## YMgZnAl [#216]
r2SCAN results
Mg–Zn nearest-neighbor distance: 2.98 Å
Y–Al nearest-neighbor distance: 2.98 Å
Y–Zn nearest-neighbor distance: 2.98 Å

## HfZrCoSi2 [#12]
r2SCAN results
Co–Si nearest-neighbor distance: 2.25 Å
Hf–Si nearest-neighbor distance: 2.68 Å
Zr–Si nearest-neighbor distance: 2.73 Å

## MnSb3 [Im-3]
r2SCAN+rVV10 results
Mn–Sb nearest-neighbor distance: 2.73 Å

## PdIr5S8 [#216]
r2SCAN results
Ir–S nearest-neighbor distance: 2.29 Å
Pd–S nearest-neighbor distance: 2.34 Å

## Cs5GeP3 [#62]
r2SCAN+rVV10 results
Ge–P nearest-neighbor distance: 2.26 Å
Cs–P nearest-neighbor distance: 3.47 Å
shortest Cs–Cs bond length: 3.67 Å

## Zr2Pt9Al [#123]
r2SCAN results
Pt–Al nearest-neighbor distance: 2.76 Å
shortest Pt–Pt bond length: 2.76 Å
Zr–Pt nearest-neighbor distance: 2.82 Å

## TbPd2Ge2 [#139]
r2SCAN results
shortest Ge–Ge bond length: 2.42 Å
Pd–Ge nearest-neighbor distance: 2.50 Å
Tb–Ge nearest-neighbor distance: 3.23 Å

## Fe6RhIr [#123]
r2SCAN results
Fe–Rh nearest-neighbor distance: 2.54 Å
shortest Fe–Fe bond length: 2.55 Å
Fe–Ir nearest-neighbor distance: 2.55 Å

## Bi(CO3)F [#189]
r2SCAN results
C–O nearest-neighbor distance: 1.28 Å
Bi–F nearest-neighbor distance: 2.30 Å

## Ba2YbSeO6 [#225]
r2SCAN results
Se–O nearest-neighbor distance: 1.92 Å
Yb–O nearest-neighbor distance: 2.22 Å
Ba–O nearest-neighbor distance: 2.93 Å

## Y4Ni2Pd [I-42d]
r2SCAN results
Y–Ni nearest-neighbor distance: 2.67 Å
Y–Pd nearest-neighbor distance: 2.82 Å

## RbHgCdBr5 [C2/c]
r2SCAN+rVV10 results
Hg–Br nearest-neighbor distance: 2.63 Å
Cd–Br nearest-neighbor distance: 2.68 Å
Rb–Br nearest-neighbor distance: 3.36 Å

## KTP-type KGa(PO4)F
r2SCAN results
P–O nearest-neighbor distance: 1.53 Å
Ga–O nearest-neighbor distance: 1.88 Å
Ga–F nearest-neighbor distance: 1.94 Å
K–F nearest-neighbor distance: 2.63 Å

## SrPd3B [#107]
r2SCAN results
Pd–B nearest-neighbor distance: 2.09 Å
Sr–Pd nearest-neighbor distance: 2.93 Å

## YUF6 [#225]
r2SCAN+U results
Y–F nearest-neighbor distance: 2.18 Å
U–F nearest-neighbor distance: 2.33 Å

## Ca2CoIr3Ga4 [P-4m2]
r2SCAN results
Co–Ga nearest-neighbor distance: 2.45 Å
Ir–Ga nearest-neighbor distance: 2.45 Å
Ca–Ga nearest-neighbor distance: 3.22 Å

## Sr3Ta2O8 [R-3m]
r2SCAN results
Ta–O nearest-neighbor distance: 1.83 Å
Sr–O nearest-neighbor distance: 2.38 Å

## Cs2RbGaBr4 [#74]
r2SCAN+rVV10 results
Ga–Br nearest-neighbor distance: 3.22 Å
Rb–Br nearest-neighbor distance: 3.37 Å
Cs–Br nearest-neighbor distance: 3.51 Å

## Ag2SnV3S6 [#189]
r2SCAN results
V–S nearest-neighbor distance: 2.33 Å
Ag–S nearest-neighbor distance: 2.57 Å
Sn–S nearest-neighbor distance: 2.66 Å

## CrNi2Rh [#25]
r2SCAN results
Cr–Ni nearest-neighbor distance: 2.45 Å
shortest Ni–Ni bond length: 2.50 Å
Ni–Rh nearest-neighbor distance: 2.52 Å

## Li4VCl6F [R3m]
r2SCAN+U results
Li–F nearest-neighbor distance: 1.87 Å
Li–Cl nearest-neighbor distance: 2.37 Å
V–Cl nearest-neighbor distance: 2.39 Å

## YbNi2H6 [#191]
r2SCAN results
Ni–H nearest-neighbor distance: 1.61 Å
Yb–H nearest-neighbor distance: 2.42 Å

## Pu2NCl3 [#45]
r2SCAN+U results
Pu–N nearest-neighbor distance: 2.25 Å
Pu–Cl nearest-neighbor distance: 2.83 Å

## NdH2Br [#166]
r2SCAN+rVV10 results
Nd–H nearest-neighbor distance: 2.27 Å
Nd–Br nearest-neighbor distance: 3.00 Å

## MoCrRhIr [#47]
r2SCAN results
Cr–Rh nearest-neighbor distance: 2.70 Å
Mo–Ir nearest-neighbor distance: 2.70 Å

## LiMnRuO6 [C2]
r2SCAN results
Mn–O nearest-neighbor distance: 1.86 Å
Ru–O nearest-neighbor distance: 1.86 Å
Li–O nearest-neighbor distance: 2.09 Å

## NbPd5Al4 [#123]
r2SCAN results
Pd–Al nearest-neighbor distance: 2.59 Å
Nb–Pd nearest-neighbor distance: 2.89 Å

## Au6In2Sn [C2/m]
r2SCAN results
shortest Au–Au bond length: 2.79 Å
Au–In nearest-neighbor distance: 2.80 Å
Au–Sn nearest-neighbor distance: 2.81 Å

## ScZr2Ir3 [#123]
r2SCAN results
Zr–Ir nearest-neighbor distance: 2.82 Å
Sc–Ir nearest-neighbor distance: 2.84 Å

## K3U2TiS6 [#12]
r2SCAN results
Ti–S nearest-neighbor distance: 2.64 Å
U–S nearest-neighbor distance: 2.77 Å
K–S nearest-neighbor distance: 3.14 Å

## BaPt6B4 [#164]
r2SCAN results
shortest B–B bond length: 1.83 Å
Pt–B nearest-neighbor distance: 2.19 Å
Ba–Pt nearest-neighbor distance: 3.39 Å

## Ni15Te12O34Cl10 [#2]
r2SCAN+U results
Te–O nearest-neighbor distance: 1.87 Å
Ni–O nearest-neighbor distance: 1.98 Å
Ni–Cl nearest-neighbor distance: 2.34 Å